DFT results

Pb5 Ru1 Sn3 (Amm2); LDA (remark: doubtful: it includes the strain energy of another functional's geometry); mixing enthalpy with respect to P-62m RuSn<sub>8</sub> and P-62m RuPb<sub>8</sub>: 15.59 meV/atom